Calculated properties

ZrO2(-111) (monoclinic, fluorinated surface, 18.0 F/nm²), reaction Zr(THF)2* + 4 F* → Zr vacancy + ZrF4(THF)2(g) at a top Zr atom (originally bonded to 6 F; already out on the surface, 6.4 Å from its lattice site), in a rebuilt form of the surface, 1.33 nm² cell by rev-vdW-DF2//r²SCAN+rVV10 (remark: not checked against measurements; the last uptake includes an O atom's return to its site; the surface has many rebuilt forms, and lower ones may exist; the surface is metastable, as it has a lower form) -> desorption energy of the etching product 3.16 eV
HfH(cyclo[CCHCHCHCH])Cp adsorbed on Hf/N-terminated HfN(100) by rev-vdW-DF2 -> intra-adsorbate Hf–H bond length 1.94 Å
gaseous NiCl2(tmeda), name: dichloro(tetramethylethylenediamine)nickel by ωB97X-D3(BJ) -> charge on the Ni atom from Hirshfeld population analysis (HPA) 0.28 e, Hirshfeld charge per Cl atom -0.37 e, Hirshfeld charge on the tetramethylethylenediamine ligand 0.46 e, Hirshfeld spin population on the Ni atom 1.71, integrated spin density on each Cl atom (Hirshfeld partitioning) 0.07, Hirshfeld spin population on the tetramethylethylenediamine ligand 0.16
amorphous phase of In-Ga-Zn-O with 1:4:1 cation stoichiometry, O atom (bonded to 1 In, 2 Ga and 1 Zn; 2.43 Å from the defect) at interstitial H (charge -1; as H on metal; nearest metals Ga at 1.7 Å, Ga at 1.8 Å, Ga at 2.6 Å, Zn at 2.7 Å and In at 3.1 Å) by LAK on r²SCAN geometries (remark: such values missed their lab check; a learned potential made the glass; usually not the lowest form at this charge) -> ¹⁷O quadrupole coupling C_Q (eQV_zz/h) -3.14 MHz
ScAl [Pm-3m], Pd diffusion via vacancies, on Al's site, paired with a vacancy of Al by optB86b-vdW on r²SCAN geometries (remark: not checked against measurements; the whole cell distorts, so it may depend on the cell's size; an upper bound; activation energies built on it missed their lab check) -> migration barrier in all three dimensions 2.54 eV, peak energy of the highest impurity–vacancy exchange step, measured from the most strongly bound impurity–vacancy pair 2.28 eV
amorphous HfO2 with 6.7 OH per nm², surface O atom (bonded to 2 Hf; 1.0 Å below the adsorbate-free surface's top heavy atom) beside the adsorbed product of the step O-H* + O-Hf(NEtMe)3* → (O)2Hf(NEtMe)2* + HNEtMe (earlier: Hf(NEtMe)4 binds at O-H and loses NEtMe as HNEtMe), coverage 0.84 per nm² by r²SCAN ΔSCF on r²SCAN+rVV10 geometries (remark: its lab check passed, but had no case like this; one small patch, and a learned potential made the glass; the product may have lower forms) -> E_B(O 1s) (adsorbate-free surface E_vac = 0, calibrated to one experimental line) 533.85 eV, O 1s binding energy shift relative to the substrate peak -0.50 eV, initial-state term of ΔE_B(O 1s) relative to the substrate line -0.58 eV, relaxation contribution to the O 1s chemical shift with respect to the substrate peak 0.08 eV
cluster of 4 Zn atoms on the bare NiAl(110) surface, lowest form found, unreacted with the surface by RPBE (remark: the same calculation in r2SCAN+rVV10 missed its lab check; a larger cell may hold a lower, longer shape) -> average adatom–adatom binding energy per atom of the cluster, isolated-adatom reference (positive = attractive) 0.07 eV, adatom detachment energy (one atom, final state an isolated adatom) 0.06 eV, E/atom above the bulk metal 0.01 eV, E_b/n relative to isolated gas-phase atoms (positive = bound) 0.73 eV, binding energy relative to separate adsorbed clusters of 2 and 2 atoms (positive if bound) 0.13 eV
Sc on Hf's site near the interface of monoclinic HfO2(001) on amorphous SiO2, 1.1 Å into the monoclinic HfO2 from interface 2, at a site bonded to 7 O by HSE06 (remark: one site in one model; a metastable level; this method missed its lab check; includes rebonding) -> vertical level above the valence band of monoclinic HfO2, charge 0 to -1 3.14 eV, relaxation energy after the vertical transition from charge 0 to -1 1.86 eV, vertical level above the valence band of monoclinic HfO2, charge -1 to 0 0.15 eV, relaxation energy after the vertical transition from charge -1 to 0 1.12 eV, mass-weighted atomic displacement on charge capture or emission, ΔQ (0/-1) 4.5 amu^½ Å
reactant complex of the gas-phase ligand exchange Cu(P(CH3)3)Cp + AlCl3 → Cu(P(CH3)3)Cl + AlCpCl2, singlet by ωB97M-V//ωB97X-D3(BJ) (remark: not checked against measurements) -> 298 K enthalpy referenced to the isolated reactants -109.3 kJ/mol
cubic BAs [F-43m], K on B's site by HSE06 -> maximum stable charge state 1 e, lowest thermodynamically stable charge state -2 e
a single Nb adatom on Os(0001) by PBEsol (remark: the same calculation in r2SCAN+rVV10 missed its lab check on metal adatoms) -> adatom binding energy relative to the free atom (negative = bound) -7.771 eV
amorphous phase of In-Ga-Zn-O with 3:1:1 cation stoichiometry, O atom (bonded to 1 In, 1 Ga and 2 Zn at 1.88 to 2.22 Å), defect-free, quenched sample 6 by LAK on r²SCAN geometries (remark: such values missed their lab check; a learned potential made the glass) -> ¹⁷O quadrupole coupling C_Q (eQV_zz/h) 2.76 MHz
gas-phase protolysis Pt(CH3)3Cp + HBr → Pt(CH3)3Br + CpH by ωB97X-D3(BJ) -> 298 K reaction entropy at 1 bar 37.0 J/(mol K), ΔZPE_rxn 8.0 kJ/mol
amorphous InGaZnO4 with a low mass density of 5.24 g cm⁻³, Zn atom (bonded to 4 O; 2.40 Å from the defect) at interstitial H (charge +1; as a hydroxyl; nearest metals Zn at 2.4 Å, Zn at 2.4 Å, Zn at 2.7 Å, In at 2.8 Å and Ga at 2.9 Å) by HSE06 on r²SCAN geometries (remark: such values missed their lab check; a learned potential made the glass; includes a lasting rearrangement of the glass; the sign means little, as η is near 1) -> ⁶⁷Zn NMR quadrupolar coupling parameter C_Q 26.5 MHz
reaction of Si(CH3)2(NH2)2 with NH3 to form Si(CH3)(NH2)3 and CH4 in the gas phase by transition-state theory with Eckart tunneling on PW6B95-D3(BJ)//ωB97X-D3(BJ) (remark: the same calculation in ωB97M-V missed its lab check on rates) -> log10 k at 100 °C (high-pressure limit, k in cm³ molecule⁻¹ s⁻¹) -38.9, log10 k at 200 °C (high-pressure limit, k in cm³ molecule⁻¹ s⁻¹) -33.8, log10 k at 300 °C (high-pressure limit, k in cm³ molecule⁻¹ s⁻¹) -30.4, log10 k at 400 °C (high-pressure limit, k in cm³ molecule⁻¹ s⁻¹) -27.9
WN [Pm-3m], F_{i} diffusion, at rest F takes a site of N and pushes that atom out by r²SCAN+rVV10 + harmonic transition-state theory on rescaled r²SCAN geometries and vibrations (remark: not checked against measurements; the lowest interstitial has a host atom off its site, which may take a high barrier to reach; in the undisturbed crystal it would dissolve less, bind to vacancies much more strongly and perhaps move faster; a lower path may have been missed; most of the impurity would be trapped at vacancies, so a measured diffusivity would be lower; reaching this path from the most stable site may cost more) -> log₁₀ D (D in m²/s) at 800 °C -28.9, base-10 logarithm of the Arrhenius prefactor for diffusion in m²/s at 400 °C -6.6